First-principles data

When monoclinic K3VO(CO3)(O2)2 (space group No. 8) is calculated with r2SCAN shifted to the HSE06 gap, the n (λ = 589 nm, E nearly ⊥ bc) is 1.69, the refractive index for 589 nm light polarised parallel to the b-axis is 1.70 and the refractive index at 589 nm at 5° to the c axis is 1.73.

When orthorhombic CaTiS3 (space group No. 62) is calculated with r2SCAN shifted to the HSE06 gap, the refractive index along the a axis at 589 nm is 4.37, the refractive index for 589 nm light polarised parallel to the b-axis is 4.15 and the n (E ∥ c, λ = 589 nm) is 4.03.

We ran r2SCAN shifted to the HSE06 gap on rhombohedral Li8RhO6 (space group No. 148) and found that its refractive index for 589 nm light polarised normal to the c axis is 2.01 and its n (E ∥ c, λ = 589 nm) is 1.52.

When Rb2KWO3F3 (space group Fmm2) is calculated with r2SCAN shifted to the HSE06 gap, the refractive index along the a axis at 589 nm is 1.79, the refractive index for 589 nm light polarised parallel to the b-axis is 1.55 and the n (E ∥ c, λ = 589 nm) is 1.66.

We ran r2SCAN shifted to the HSE06 gap on KNa2POS3 (space group Cm) and found that its refractive index at 589 nm at 8° to the c axis is 1.81, its refractive index for 589 nm light polarised parallel to the b-axis is 1.93 and its n (λ = 589 nm, E nearly ⊥ bc) is 1.94.

When AuF4 (space group Fdd2) is calculated with r2SCAN shifted to the HSE06 gap, the refractive index along the a axis at 589 nm is 3.23, the refractive index for 589 nm light polarised parallel to the b-axis is 3.58 and the n (E ∥ c, λ = 589 nm) is 2.70.

When monoclinic Ba2Cu(PO4)2 (space group No. 12) is calculated with r2SCAN shifted to the HSE06 gap, the refractive index at 589 nm at 11° to the c axis is 1.61, the refractive index at 589 nm for light polarized at 27° to a is 1.66 and the refractive index for 589 nm light polarised parallel to the b-axis is 1.69.

When triclinic CaLaFeSbO6 (space group No. 1) is calculated with r2SCAN+U shifted to the HSE06 gap, the refractive index at 589 nm at 14° to the c axis is 2.06, the real part of the refractive index at 589 nm with the electric field 17° off the b axis is 2.07 and the n (λ = 589 nm, E nearly ⊥ bc) is 2.08.

When trigonal Fr2PuF6 (space group No. 164) is calculated with r2SCAN shifted to the HSE06 gap, the refractive index for 589 nm light polarised normal to the c axis is 1.57 and the n (E ∥ c, λ = 589 nm) is 1.54.

When monoclinic Na3BiCl6 (space group No. 5) is calculated with r2SCAN shifted to the HSE06 gap with spin–orbit coupling, the refractive index n for 589 nm light polarised almost normal to the a–b plane is 1.87, the refractive index at 589 nm for light polarized at 8° to a is 1.90 and the refractive index for 589 nm light polarised parallel to the b-axis is 1.90.

We ran r2SCAN+rVV10 shifted to the HSE06 gap on tetragonal Cs2SbI5 (space group No. 107) and found that its refractive index for 589 nm light polarised normal to the c axis is 2.42 and its n (E ∥ c, λ = 589 nm) is 2.06.

We ran r2SCAN+rVV10 shifted to the HSE06 gap on hexagonal Hg3AsSe4Br (space group No. 186) and found that its refractive index for 589 nm light polarised normal to the c axis is 3.55 and its n (E ∥ c, λ = 589 nm) is 2.92.

When Na2(IO3)(OH) (space group Pmn21) is calculated with r2SCAN shifted to the HSE06 gap, the refractive index along the a axis at 589 nm is 1.84, the refractive index for 589 nm light polarised parallel to the b-axis is 1.87 and the n (E ∥ c, λ = 589 nm) is 1.72.

When Na2CaOsCl8 (space group P2/m) is calculated with r2SCAN+rVV10 shifted to the HSE06 gap, the refractive index at 589 nm for light polarized at 41° to a is 1.88, the refractive index for 589 nm light polarised parallel to the b-axis is 1.91 and the refractive index at 589 nm at 42° to the c axis is 2.04.

We ran r2SCAN shifted to the HSE06 gap on orthorhombic TlAg2PdF8 (space group No. 65) and found that its refractive index along the a axis at 589 nm is 3.98, its refractive index for 589 nm light polarised parallel to the b-axis is 2.66 and its n (E ∥ c, λ = 589 nm) is 2.19.

We ran r2SCAN+rVV10 shifted to the HSE06 gap on orthorhombic RbNaTiS3 (space group No. 63) and found that its refractive index along the a axis at 589 nm is 2.33, its refractive index for 589 nm light polarised parallel to the b-axis is 2.37 and its n (E ∥ c, λ = 589 nm) is 2.73.

We ran r2SCAN+rVV10 shifted to the HSE06 gap on orthorhombic ZrSnTe3 (space group No. 62) and found that its refractive index along the a axis at 589 nm is 4.02, its refractive index for 589 nm light polarised parallel to the b-axis is 3.25 and its n (E ∥ c, λ = 589 nm) is 4.32.

When BaSrS2 (space group R3m) is calculated with r2SCAN+rVV10 shifted to the HSE06 gap, the refractive index for 589 nm light polarised normal to the c axis is 2.17 and the n (E ∥ c, λ = 589 nm) is 2.23.

When triclinic CsMnCr2O8 (space group No. 2) is calculated with r2SCAN+U shifted to the HSE06 gap, the refractive index at 589 nm at 14° to the c axis is 2.11, the refractive index at 589 nm for light polarized at 50° to a is 2.15 and the real part of the refractive index at 589 nm with the electric field 19° off the b axis is 2.18.

We ran r2SCAN+rVV10 shifted to the HSE06 gap on Sr2OI2 (space group Ibam) and found that its refractive index along the a axis at 589 nm is 1.99, its refractive index for 589 nm light polarised parallel to the b-axis is 2.01 and its n (E ∥ c, λ = 589 nm) is 1.99.

When triclinic NaOs2Br8 (space group No. 2) is calculated with r2SCAN+rVV10 shifted to the HSE06 gap, the refractive index at 589 nm at 21° to the c axis is 2.32, the refractive index at 589 nm for light polarized at 41° to a is 2.58 and the refractive index for 589 nm light polarised parallel to the b-axis is 2.76.

When monoclinic Ba2CrPaS6 (space group No. 14) is calculated with r2SCAN shifted to the HSE06 gap, the refractive index at 589 nm at 23° to the c axis is 3.12, the refractive index for 589 nm light polarised parallel to the b-axis is 3.12 and the refractive index at 589 nm for light polarized at 12° to a is 3.16.

We ran r2SCAN+rVV10 shifted to the HSE06 gap on triclinic C11H12ClN3O (space group No. 2) and found that its refractive index at 589 nm for light polarized at 29° to a is 1.59, its real part of the refractive index at 589 nm with the electric field 9° off the b axis is 2.00 and its refractive index at 589 nm at 52° to the c axis is 2.25.

When orthorhombic Rb2CoPd2S4 (space group No. 69) is calculated with r2SCAN+rVV10 shifted to the HSE06 gap, the refractive index along the a axis at 589 nm is 3.07, the refractive index for 589 nm light polarised parallel to the b-axis is 2.93 and the n (E ∥ c, λ = 589 nm) is 2.73.